Formula	Space group	System	Functional	Remark	Result
NbGeAs(100) slab	P4/nmm, tetragonal	5.3 Å thick film	r2SCAN	-	workfunction 4.59 eV
BaCaTe4	P4/nbm	(100) surface, 13.8 Å film	r2SCAN	-	ionization energy 4.71 eV
NiCuSbS3(010) slab	P212121, orthorhombic	11.1 Å thick film	optB86b-vdW	doubtful: it includes the strain energy of another functional's geometry	γ_surf 0.79 J m⁻²
HoOH	F-43m, cubic	-	PBEsol	-	largest atomic spin magnetic moment 3.839 μB
Ir3Hf5	P63/mcm, hexagonal	Au on the Ir site (Au_Ir), Au doping level: 8.33%	r2SCAN+SOC	-	density of electronic states g(E) within roughly 0.4 eV on either side of the Fermi level 0.807 states/eV per atom
Fe5CoPt2	I4/mmm	neutral Co vacancy, 32-atom cell	PBEsol+DMFT	-	largest paramagnetic-state d-shell local moment at long times 2.237 μB; maximum equal-time d-shell moment 2.615 μB
CuPt2NiAl4	Pmmm	-	r2SCAN+rVV10	-	density of electronic states g(E) within roughly 0.4 eV on either side of the Fermi level 0.284 states/eV per atom
Al3Hf12Mg	P4/mmm, tetragonal	-	r2SCAN	-	density of electronic states g(E) within roughly 0.4 eV on either side of the Fermi level 0.773 states/eV per atom
Ni2UP2	I4/mmm, tetragonal	neutral P-on-Ni antisite defect (P_Ni), cell size N_atoms = 25	HSE06	-	density of electronic states g(E) within roughly 0.4 eV on either side of the Fermi level 0.415 states/eV per atom; degree of spin polarisation around E_F -2.60 %; net spin magnetic moment per cell 12.38 μB; largest atomic spin magnetic moment 1.968 μB
β-Y2Si2O7	C2/m	Hf substituting for Y, 1 in 6	PBEsol	-	energy of substitution 2.69 eV
Ti2CaN3(010) slab	Immm, orthorhombic	8.3 Å thick film	PBEsol	-	workfunction 2.95 eV
SnSi2Ge3	Pm, monoclinic	-	r2SCAN	-	E_f 0.06 eV atom⁻¹